Computed values

Crystal, Space group, Theory, Result
MnNiZn2, I4/mmm, DFT-r2SCAN, mean Bader basin volume (Mn) 11.7 Å³; mean Bader basin volume (Ni) 13.5 Å³; mean Bader basin volume (Zn) 12.9 Å³
Hg1 O6 Pd1 Rh2, "Cmmm, no. 65", DFT-r2SCAN, mean Bader basin volume (Hg) 16.9 Å³; mean Bader basin volume (Pd) 15.3 Å³; mean Bader basin volume (Rh) 10.9 Å³; mean Bader basin volume (O) 10.2 Å³
Fe1 Si2 Ti6, "P-62m, no. 189", DFT-r2SCAN, mean Bader basin volume (Ti) 11.8 Å³; mean Bader basin volume (Fe) 20.3 Å³; mean Bader basin volume (Si) 22.8 Å³
B1 O5 Si1 Y1, "P31, no. 144", DFT-r2SCAN, mean Bader basin volume (Y) 12.4 Å³; mean Bader basin volume (Si) 2.8 Å³; mean Bader basin volume (B) 1.1 Å³; mean Bader basin volume (O) 13.5 Å³
Cu1 Ni1, "Pnma, no. 62", DFT-r2SCAN, mean Bader basin volume (Ni) 11.1 Å³; mean Bader basin volume (Cu) 10.8 Å³
Pd3 Sr4 Zn1, "Pmm2, no. 25", DFT-r2SCAN, mean Bader basin volume (Sr) 22.0 Å³; mean Bader basin volume (Pd) 35.7 Å³; mean Bader basin volume (Zn) 31.4 Å³
RbBaTaO4, P21/m, r²SCAN+rVV10, mean Bader basin volume (Rb) 27.2 Å³; mean Bader basin volume (Ba) 26.5 Å³; mean Bader basin volume (Ta) 12.0 Å³; mean Bader basin volume (O) 19.5 Å³
Ge1 I2, "R-3m, no. 166", r²SCAN+rVV10, mean Bader basin volume (Ge) 19.2 Å³; mean Bader basin volume (I) 43.9 Å³
Al(SH)S, Cmc21, r²SCAN+rVV10, mean Bader basin volume (Al) 4.6 Å³; mean Bader basin volume (H) 7.0 Å³; mean Bader basin volume (S) 28.2 Å³
Ag1 Cd1 In1 S3, "Cm, no. 8", r²SCAN+rVV10, mean Bader basin volume (Ag) 22.5 Å³; mean Bader basin volume (Cd) 20.4 Å³; mean Bader basin volume (In) 19.1 Å³; mean Bader basin volume (S) 28.4 Å³
BiAuO3, Pbcm, DFT-r2SCAN, mean Bader basin volume (Bi) 17.6 Å³; mean Bader basin volume (Au) 18.9 Å³; mean Bader basin volume (O) 12.6 Å³
Cr4Mn2Al3C3, C2/c, DFT-r2SCAN, mean Bader basin volume (Cr) 10.8 Å³; mean Bader basin volume (Mn) 11.9 Å³; mean Bader basin volume (Al) 13.6 Å³; mean Bader basin volume (C) 9.6 Å³
CsPbRhCl6, P312, r²SCAN+rVV10, mean Bader basin volume (Cs) 39.1 Å³; mean Bader basin volume (Pb) 25.0 Å³; mean Bader basin volume (Rh) 13.3 Å³; mean Bader basin volume (Cl) 31.9 Å³
Hf1 Ti2, "P6/mmm, no. 191", DFT-r2SCAN, mean Bader basin volume (Hf) 21.5 Å³; mean Bader basin volume (Ti) 18.0 Å³
C2H7N, "P21/c, no. 14", r²SCAN+rVV10, mean Bader basin volume (C) 8.7 Å³; mean Bader basin volume (H) 5.6 Å³; mean Bader basin volume (N) 14.6 Å³
Pd2 Zn4 Zr3, "Cccm, no. 66", DFT-r2SCAN, mean Bader basin volume (Zr) 15.0 Å³; mean Bader basin volume (Pd) 20.4 Å³; mean Bader basin volume (Zn) 16.0 Å³